crystal, case, theory, remark, result
Zn2SnO4 (P4122) with Ta on 12.5% of the Zn sites (3.1×10²¹ cm⁻³), "periodic array of neutral dopants, site beside 6 O, at the undoped r2SCAN lattice, site symmetry 1, no spin-orbit coupling", LAK on r2SCAN geometries, not checked against measurements; its carriers are neither clearly free nor bound, "calculated E − E_VBM of the second-lowest minority-spin impurity band in the gap, band average 2.07 eV; calculated energy of the bottom of the second-lowest minority-spin in-gap impurity band above the valence-band maximum 1.30 eV; calculated upper edge of the second-lowest minority-channel impurity band within the gap, above the valence-band edge 2.44 eV; filled fraction of the second-lowest in-gap impurity band (minority spin) 100 %; Ta-projected weight of the second-lowest minority-spin IB in the gap 6 %; projected weight on the tantalum dopant's neighbours of the second-lowest minority-spin impurity band in the band gap 40 %"
"Cd-doped Si3Ge (P-4m2, 6.25% of Ge sites substituted, 7.5×10²⁰ cm⁻³)", "periodically doped ordered alloy, neutral impurities, r2SCAN cell parameters from before doping, excluding SOC", HSE06 on r2SCAN geometries, not checked against measurements; its carriers are neither clearly free nor bound; the valence band edge is ill-defined, "calculated E − E_VBM of the second-lowest minority-spin impurity band in the gap, band average 0.42 eV; calculated energy of the bottom of the second-lowest minority-spin in-gap impurity band above the valence-band maximum 0.19 eV; calculated upper edge of the second-lowest minority-channel impurity band within the gap, above the valence-band edge 0.56 eV; filled fraction of the second-lowest in-gap impurity band (minority spin) 6 %; Cd-projected weight of the second-lowest minority-spin IB in the gap 15 %; projected weight on the cadmium dopant's neighbours of the second-lowest minority-spin impurity band in the band gap 27 %"
"HfS2(P-3m1):As_S 1.04%, 3.1×10²⁰ cm⁻³", "layered bulk crystal, periodic neutral dopants, pristine r2SCAN+rVV10 cell, no SOC", LAK on r2SCAN+rVV10 geometries, not checked against measurements; the valence band edge is ill-defined, "calculated E − E_VBM of the second-lowest minority-spin impurity band in the gap, band average 0.93 eV; calculated energy of the bottom of the second-lowest minority-spin in-gap impurity band above the valence-band maximum 0.91 eV; calculated upper edge of the second-lowest minority-channel impurity band within the gap, above the valence-band edge 0.95 eV; filled fraction of the second-lowest in-gap impurity band (minority spin) 0.0 %; As-projected weight of the second-lowest minority-spin IB in the gap 34 %; projected weight on the arsenic dopant's neighbours of the second-lowest minority-spin impurity band in the band gap 26 %"
4H-SiC (P63mc) with Cd on 2.78% of the Si sites (1.3×10²¹ cm⁻³), "periodic array of neutral dopants, site beside 4 C (hexagonal), at the undoped r2SCAN lattice, site symmetry 3m, no spin-orbit coupling", r2SCAN, "not checked against measurements; another form is close in energy, and other methods may prefer it; the valence band edge is ill-defined", "calculated E − E_VBM of the second-lowest minority-spin impurity band in the gap, band average 0.58 eV; calculated energy of the bottom of the second-lowest minority-spin in-gap impurity band above the valence-band maximum 0.45 eV; calculated upper edge of the second-lowest minority-channel impurity band within the gap, above the valence-band edge 1.02 eV; filled fraction of the second-lowest in-gap impurity band (minority spin) 4 %; Cd-projected weight of the second-lowest minority-spin IB in the gap 19 %; projected weight on the cadmium dopant's neighbours of the second-lowest minority-spin impurity band in the band gap 39 %"
InAlP2 (P-4m2) with O on 6.25% of the P sites (1.4×10²¹ cm⁻³), "ordered alloy, periodic array of neutral dopants, at the undoped r2SCAN lattice, no spin-orbit coupling", TASK on r2SCAN geometries, not checked against measurements, "calculated E − E_VBM of the second-lowest minority-spin impurity band in the gap, band average 2.79 eV; calculated energy of the bottom of the second-lowest minority-spin in-gap impurity band above the valence-band maximum 2.46 eV; calculated upper edge of the second-lowest minority-channel impurity band within the gap, above the valence-band edge 3.01 eV; filled fraction of the second-lowest in-gap impurity band (minority spin) 0.0 %; O-projected weight of the second-lowest minority-spin IB in the gap 2 %; projected weight on the oxygen dopant's neighbours of the second-lowest minority-spin impurity band in the band gap 44 %"
cubic BN (F-43m) with Cd/(Cd+B) = 6.25% (5.3×10²¹ cm⁻³), "periodic dopants in the neutral charge state, lattice vectors of the r2SCAN-relaxed undoped host, spin-orbit effects omitted", r2SCAN, not checked against measurements; its carriers are neither clearly free nor bound; the valence band edge is ill-defined, "calculated E − E_VBM of the second-lowest minority-spin impurity band in the gap, band average 0.62 eV; calculated energy of the bottom of the second-lowest minority-spin in-gap impurity band above the valence-band maximum 0.46 eV; calculated upper edge of the second-lowest minority-channel impurity band within the gap, above the valence-band edge 0.94 eV; filled fraction of the second-lowest in-gap impurity band (minority spin) 52 %; Cd-projected weight of the second-lowest minority-spin IB in the gap 21 %; projected weight on the cadmium dopant's neighbours of the second-lowest minority-spin impurity band in the band gap 44 %"